Computed values

perovskite-type SrHfO3 with 2 In on the Hf sublattice and 1 vacancy on the O sublattice per 8 formula units, lowest arrangement found, stress-free, space group Pm, pseudocubic axes a ≤ b ≤ c
functional: r2SCAN+rVV10
remark: not checked against measurements; includes local shifts around the defects
average a-axis polar displacement of hafnium atoms: 0.000 Å
mean polar displacement Δ_Hf along b: 0.022 Å
c component of the average Hf polar displacement: 0.023 Å
point-charge polarization with formal ionic charges: 2.8 μC cm⁻²